We ran r2SCAN+rVV10 on an inhibitor layer of pyrrole (bound by pyrrole → C4H4N* + ½ H2) on bare Mo(110) slab (1.54 nm² periodic slab, molecular surface concentration 0.7 nm⁻²) and found that its E_vac − EF is 4.16 eV.